Computed values

AgRu7 (space group Fm-3m); MACE-MPA-0 (machine-learned potential) (remark: without LO-TO splitting); highest-frequency Γ mode without LO–TO splitting 203 cm-1
MgIn$_{2}$AlSn$_{2}$ (space group Ibam); GGA-PBEsol (remark: without LO-TO splitting); highest-frequency Γ mode without LO–TO splitting 237 cm-1
CrCu$_{2}$ (space group I4/mmm); SG4 (remark: not the ground state; doubtful; without LO-TO splitting); highest-frequency Γ mode without LO–TO splitting 273 cm-1
Zr2FeZn3 (space group P63/mmc); MACE-MPA-0 (machine-learned potential) (remark: without LO-TO splitting); highest-frequency Γ mode without LO–TO splitting 257 cm-1
PbGa$_{2}$Se$_{2}$Te$_{2}$ (space group Cccm); r²SCAN (remark: without LO-TO splitting); highest-frequency Γ mode without LO–TO splitting 263 cm-1
Pd$_{4}$Ni (space group I4/mmm); PET-OMat-S (machine-learned potential) (remark: without LO-TO splitting); highest-frequency Γ mode without LO–TO splitting 230 cm-1
MgCd$_{3}$Zn$_{2}$Te$_{6}$ (space group P3m1); r²SCAN (remark: without LO-TO splitting); highest-frequency Γ mode without LO–TO splitting 278 cm-1
Ag$_{3}$TlGa$_{2}$Se$_{6}$ (space group I-4); PET-MAD-S 1.6 (machine-learned potential) (remark: without LO-TO splitting); highest-frequency Γ mode without LO–TO splitting 245 cm-1